Calculated properties

Compound & Space group & Case & Method & Remark & Result \\
\hline
Ta-Nb-Ru-Co compound Ta₃NbRu₃Co & Amm2 & under +3% shear between [100] and [001] & r2SCAN meta-GGA & - & computed band gap 0.0 eV \\
Zr-Ti-Sn compound ZrTi₆Sn₄ & R-3m & +2% (0001) biaxial strain & r2SCAN meta-GGA & - & lattice constant a 5.819 Å; lattice constant c 22.34 Å; density 6.487 g/cm³; mean distance to the nearest neighbour 2.834 Å; shortest distance from Ti to its first shell of neighbours 2.822 Å; longest distance from Ti to its first shell of neighbours 3.124 Å \\
CrCu₂ZnN (chromium copper zinc nitride) & P4/mmm & -3% (001) biaxial strain & GGA-PBEsol & - & volume 11 Å³ per atom \\
AlB2-type TiB₂ & - & [11-20] axis strained by +3.6%, remaining dimensions unchanged & PET-OMat-S (machine-learned potential) & - & energy relative to the unstrained cell 20.32 meV/atom; uniaxial stress, positive in tension 20.49 GPa \\
Mg₂ZnCoF₈ (magnesium zinc cobalt fluoride) & P-1 & under +3.38% shear between [100] and [001] & r2SCAN meta-GGA & - & largest spin moment on one atom 2.765 μB; energy relative to the unstrained cell 3.257 meV/atom; shear stress 2.746 GPa \\
LaZrPt₂Ge₂ (lanthanum zirconium platinum germanide) & P-3m1 & - & HSE06 hybrid DFT & - & computed band gap 0.0 eV \\
Zr-Cr-Rh compound ZrCrRh₂ & Pmmm & - & r2SCAN meta-GGA & - & density of states within about 0.4 eV of the Fermi level 0.725 states/eV per atom; largest spin moment on one atom 3.468 μB \\
Sr4Au3Sb & I4/mmm & +2% biaxial strain in the (001) plane & HSE12s+SOC & - & computed band gap 0.0 eV \\
HgCu5 & Amm2 & - & HSE06 hybrid DFT & doubtful: it includes the strain energy of another functional's geometry & energy of formation 0.1 eV per atom \\
Ba₂YAgO₄ (barium yttrium silver oxide) & P4/mmm & - & GGA-PBEsol & - & computed smallest direct gap 2.090 eV \\
ordered MnSe₀.₂Te₀.₈ & I-4m2 & cell parameters taken from Cd₅SeTe₄ & MACE-MPA-0 (machine-learned potential) & - & elastic constant C44 20.87 GPa; Poisson's ratio (Hill average) 0.304; longitudinal speed of sound in a polycrystal 3.763 km/s; transverse speed of sound in a polycrystal 1.997 km/s; elastic Debye temperature 202.3 K \\
Mg₃La₂LuN₃O₃ & C2/m & - & HSE06 hybrid DFT & - & computed smallest direct gap 2.044 eV \\
Pt-Co-Al compound Pt₄CoAl₅ & P4/mmm & - & HSE06 hybrid DFT & - & energy of formation -1.0 eV per atom \\
Mg3Cd2HgTe6 & Cm & +3% uniaxial strain along [100], other dimensions held & vdW-DF2 & - & mean electron mass 0.09 electron masses \\
MnFe8Pt2Pd & Amm2 & - & EV93 & not the ground state & net moment 2.3 μB per atom \\
Rb₂K₂CdP₂ (rubidium potassium cadmium phosphide) & R-3m & - & BEEF-vdW & - & volume 40 Å³ per atom \\